BaPtIn3 (space group P4/nmm), (1 0 0)-oriented surface, 9.6-Å-thick slab / DFT-PBEsol / DOS near EF (about ±0.2 eV): 0.627 states/eV per atom
Li2Ba2PSb (space group P-6m2), (11-20)-oriented surface, 9.4-Å-thick slab / DFT-HSE06 / theoretical direct band gap: 1.264 eV
magnesium titanate (space group P-1), (1 0 0)-oriented surface, 10.0-Å-thick slab / MACE-MPA-0 (machine-learned potential) / E_surf: 0.9 J/m2
ScCu5Sn2 (space group P4/mmm), Y substituting for Sc, 1 in 4 / DFT-r2SCAN / unit cell dimension a: 4.301 angstrom / unit-cell edge length c: 6.735 angstrom / mean distance between the dopant and its 14 nearest neighbours: 3.010 angstrom / relative variation of the volume per atom: 1.722 %
YNiAl2 (space group Cmmm) / DFT-PBEsol (remark: without LO-TO splitting) / top zone-centre optical mode: 413 cm^-1
Rh3Ni4 (space group I4/mmm) / DFT-r2SCAN / DOS near EF (about ±0.4 eV): 1.109 states/eV per atom / spin polarization near EF: -44.76 % / maximum atom-resolved spin moment: 0.926 μ_B
GaAl3SbPAs2 (space group Amm2) / LC-ωPBE / polycrystalline longitudinal elastic wave velocity vl: 6.085 km/s / transverse sound velocity vt of the polycrystalline aggregate: 3.465 km/s / Debye temperature ΘD from the average sound velocity: 404.0 K
In2ScPd3 (space group P4/mmm) / DFT-PBEsol / DOS near EF (about ±0.4 eV): 0.450 states/eV per atom